Computed values

Calculations on an O atom (bonded to 3 Al at 1.80 to 1.88 Å; 2.7 Å from the defect's centre; 1.4 Å into the amorphous Al2O3 from the interface) at an O vacancy with added 2 F (charge 0; 0.9 Å into the amorphous Al2O3 from the interface) in a stack of amorphous Al2O3 on β-Ga2O3(-201) with r2SCAN ΔSCF on HSE06 geometries (remark: atoms' shifts narrowly missed their lab check; one small model of the interface; the glass has partly ordered) yield an O 1s core-level shift relative to the same atom in the defect-free structure of -0.34 eV.
With HSE06 ΔSCF, we obtain for an O atom (bonded to 2 Si at 1.64 to 1.65 Å with an angle of 142°; 2.3 Å from the defect's centre; 0.1 Å into the Si from the interface) at a regular Si-Si bond with added O (charge 0; 1.5 Å into the Si from the interface) in a stack of Si(001)–SiO2 interface model 3 (remark: atoms' shifts narrowly missed their lab check; one small model of the interface; includes this model's interface dipole) an O 1s BE shift (reference: mean peak position inside the amorphous SiO2, defect absent) of -0.99 eV.
With PBEsol ΔSCF on r2SCAN+rVV10 geometries, we obtain for an O atom (in C3H9O4Si; bonded to O and Si) of the adsorbed product of the step O-SiMe2(OMe)* + O3 → O-SiMe(OMe)(OOOMe)* (earlier: SiMe2(OMe)2 binds at O-H and loses OMe as MeOH) on α-cristobalite SiO2(101) with 4.9 single silanols per nm² (coverage 0.61 per nm²) (remark: not checked against measurements; the product may have lower forms; less sure, as electrons probably drifted into a level that the hole pulls down) an O 1s binding energy shift relative to O bonded to O in gas-phase O3 of -2.92 eV.
Calculations on an O atom (in C4H11O3Ti; bonded to C and Ti, and to Ti of the surface) of the adsorbed product of the step O-Ti(OEt)3* + H2O → O-Ti(OH)(OEt)2* + EtOH (earlier: Ti(OEt)4 monomer binds at O-H and loses OEt as EtOH) on hydroxylated anatase TiO2(001), with 4.7 terminal OH per nm² (coverage 0.78 per nm²) with r2SCAN ΔSCF on r2SCAN+rVV10 geometries (remark: not checked against measurements; the real surface's full reconstruction is left out; the product may have lower forms) yield a core-level O 1s binding-energy shift (relative to O bonded to C and Ti in gaseous Ti(OEt)4) of 0.44 eV, an initial-state part of the O 1s shift (relative to O bonded to C and Ti in gaseous Ti(OEt)4) of 1.78 eV and a final-state (screening) part of the O 1s shift (relative to O bonded to C and Ti in gaseous Ti(OEt)4) of -1.34 eV.
Calculations on H_i–P_Si in zircon-type HfSiO4 (charge -2, atom: O with 1 P at 1.60 Å and 2 Hf at 2.16 to 2.34 Å, 1.6 Å from the defect) with r2SCAN ΔSCF (remark: such values missed their lab check) yield an O 1s binding energy shift with respect to the pristine bulk of -0.29 eV, an initial-state O 1s binding-energy shift with respect to the pristine crystal of -0.08 eV and a ΔEB(O 1s) due to final-state effects (vs. the pristine host) of -0.21 eV.
Calculations on an O atom (neighbours Ga at 1.94 Å (which has 3 O), In at 2.05 Å (4 O), In at 2.30 Å (6 O), In at 2.33 Å (6 O); 3.17 Å from the defect) at an O vacancy holding one H (charge -1; as H on metal; the missing O was bonded to 2 In, 1 Ga and 1 Zn; nearest metals In at 1.7 Å, Ga at 1.8 Å, Zn at 2.3 Å, In at 2.5 Å and Zn at 3.8 Å) in amorphous In-Ga-Zn oxide (In:Ga:Zn = 4:1:1) with HSE06 ΔSCF on r2SCAN geometries (remark: not checked against measurements; a learned potential made the glass; metals trap two of the electrons, and in HSE06 such forms are almost never as stable as charge +1; without the cell's charged background, about 0.2 eV higher per unit of positive charge) yield a ΔEB(O 1s) with respect to the pristine-film O average of 0.23 eV.
With RPBE ΔSCF on r2SCAN+rVV10 geometries, we obtain for an O atom (in C3H7O; bonded to C, and to 3 Mo of the surface) of reacted Ti(OiPr)4 (split into C9H21O3Ti (on Mo and O) and C3H7O (on Mo)) on Mo(110) surface with a 1/2 ML (2×1) oxygen overlayer in threefold sites (coverage = 0.55/nm2) (remark: not checked against measurements; other products may be lower) a core-level O 1s binding-energy shift (relative to O bonded to C and Ti in gaseous Ti(OiPr)4, after adding the adsorbate-free surface's work function) of 0.56 eV.
Calculations on an O atom (neighbours Ga at 1.82 Å (which has 4 O), Ga at 1.84 Å (4 O), Zn at 2.05 Å (4 O)) in gallium zinc oxide (amorphous, 2 Ga per 1 Zn) (defect-free, melt-quenched sample 4) with HSE06 ΔSCF on r2SCAN geometries (remark: not checked against measurements; a learned potential made the glass) yield a ΔEB(O 1s) with respect to the pristine-film O average of -0.09 eV.
With PBEsol ΔSCF on r2SCAN+rVV10 geometries, we obtain for an O atom (bonded to C; O-C 1.13 Å) of intact adsorbed Mo(CO)6 on bare β-Ga2O3 (010) surface (coverage = 0.73/nm2) (remark: not checked against measurements; the surface is metastable, as it has a lower form; less sure, as electrons probably drifted into a level that the hole pulls down) a shift in O 1s binding energy from O bonded to C in gaseous hexacarbonylmolybdenum of 0.48 eV.
With HSE06 ΔSCF on r2SCAN geometries, we obtain for an O atom (neighbours Zn at 2.00 Å (which has 4 O), Zn at 2.01 Å (4 O), Zn at 2.05 Å (4 O), Zn at 2.06 Å (4 O); 2.86 Å from the defect) at an O vacancy (charge +2; the missing O was bonded to 1 Ga and 3 Zn; nearest metals Zn at 2.2 Å, Zn at 2.4 Å, Zn at 2.8 Å, Ga at 2.9 Å and Ga at 3.1 Å) in gallium zinc oxide (amorphous, 1 Ga per 5 Zn) (remark: not checked against measurements; a learned potential made the glass; includes a lasting rearrangement of the glass; without the cell's charged background, about 0.2 eV higher per unit of positive charge) a ΔEB(O 1s) with respect to the pristine-film O average of -0.05 eV.
With HSE06 ΔSCF on r2SCAN geometries, we obtain for O_i–Si_C in 4H-SiC (P6_3mc) (4H polytype, charge -2, on the C site with 4 Si at 1.88 to 1.90 Å, atom: O with 4 Si at 1.74 to 2.21 Å, part of the defect) (remark: such values missed their lab check) an O 1s BE shift referenced to the oxygen-on-carbon defect with charge +2 of -5.54 eV.
Calculations on an O atom (neighbours In at 2.09 Å (which has 6 O), In at 2.20 Å (6 O), In at 2.23 Å (6 O), In at 2.53 Å (5 O); 2.5 Å from the defect) at an O vacancy holding two H (charge 0; as two H on metals; the missing O was bonded to 2 In and 1 Ga; nearest metals Ga at 2.0 Å, In at 2.0 Å, In at 2.2 Å, Ga at 3.2 Å and Ga at 3.4 Å) in a-InGaZnO (In:Ga:Zn = 3:2:1) with LAK ΔSCF on r2SCAN geometries (remark: not checked against measurements; a learned potential made the glass) yield a ΔEB(O 1s) with respect to the pristine-film O average of -0.74 eV.